Calculated properties

Calculations on gaseous [ZnCl2]2 with PBE0-D3(BJ) yield a shortest Zn-Cl distance, centre to ligand of 2.091 angstrom, a longest center-to-ligand Zn-Cl distance of 2.279 angstrom, a partial charge on the central Zn from IAO population analysis of 1.36 e, a QTAIM charge on the central Zn of 1.15 e and a separation of the two central atoms of 3.105 angstrom.